| Compound | Symmetry | Method | Computed band-gap energy [eV] | experiment |
|---|---|---|---|---|
| orthorhombic AsAu2Ba2P | Amm2 | HISS | 0.00 | - |
| tetragonal CoGe2 | I4/mcm | SG4 | 0.00 | CoGe2 (phase not stated): band gap 0 eV (metallic, no gap) |